{"formula": "monoclinic HfO2", "sg": "P21/c", "case": "silicon-vacancy pair (Si_{Hf}–V_{O}), charge -1, spin 1/2, on the O site with 3 Hf at a mean 2.08 Å, about C1 symmetry, nucleus: O with 1 Si at 1.70 Å and 2 Hf at 2.08 to 2.19 Å, 1.7 Å from the atom with the most spin", "xc": "HSE06", "isotropic part of the ¹⁷O hyperfine tensor [MHz]": -29.2, "¹⁷O dipolar hyperfine coupling T (A∥ = a_iso + 2T) [MHz]": -6.39, "¹⁷O NQCC [MHz]": -3.04, "asymmetry parameter η": 0.71, "N↑ − N↓ in the atom's Voronoi cell [electrons]": 0.041, "integrated s spin density inside the atomic PAW sphere [electrons]": 0.003}
{"formula": "alpha-quartz SiO2", "sg": "P3221", "case": "gold at an interstitial site (Au_{i}), charge 0, spin 1/2, about C1 symmetry, nucleus: O with 2 Si at 1.61 to 1.71 Å, 2.51 Å from the atom with the most spin", "xc": "HSE06", "remark": "this charge is never the stable one", "isotropic part of the ¹⁷O hyperfine tensor [MHz]": -86.1, "¹⁷O dipolar hyperfine coupling T (A∥ = a_iso + 2T) [MHz]": -24.2, "¹⁷O NQCC [MHz]": -4.77, "asymmetry parameter η": 0.55, "N↑ − N↓ in the atom's Voronoi cell [electrons]": 0.148, "integrated s spin density inside the atomic PAW sphere [electrons]": 0.010}
{"formula": "α-Al2O3", "sg": "R-3c", "case": "P on Al's site, charge +1, spin 1/2, about C3 symmetry, nucleus: O with 1 P at 1.64 Å and 3 Al at 1.94 to 2.16 Å, 1.64 Å from the atom with the most spin, mean of 3 alike", "xc": "PBEsol on HSE06 geometries", "remark": "this charge is never the stable one", "isotropic part of the ¹⁷O hyperfine tensor [MHz]": -54.5, "¹⁷O dipolar hyperfine coupling T (A∥ = a_iso + 2T) [MHz]": -9.01, "¹⁷O NQCC [MHz]": -5.59, "N↑ − N↓ in the atom's Voronoi cell [electrons]": 0.053}
{"formula": "monoclinic ZrO2", "sg": "P21/c", "case": "Al on Zr's site, charge +1, spin 1, about C1 symmetry, nucleus: O with 3 Zr at 2.15 to 2.23 Å, 2.6 Å from the atom with the most spin", "xc": "r2SCAN on HSE06 geometries", "remark": "a lower, rearranged state exists; in a test radical the isotropic part was over 25% off the all-electron value", "isotropic part of the ¹⁷O hyperfine tensor [MHz]": -44.3, "¹⁷O dipolar hyperfine coupling T (A∥ = a_iso + 2T) [MHz]": -54.0}